Computed values

rev-vdW-DF2 predicts that CH2CHCHC adsorbed on Ru(10-11) has a minimum adsorbate–surface C–Ru distance of 2.08 Å, a minimum adsorbate–surface H–Ru distance of 2.01 Å, a r_max(C–C), adsorbate-internal bonds of 1.48 Å and a longest C–H bond in the adsorbed species of 1.15 Å.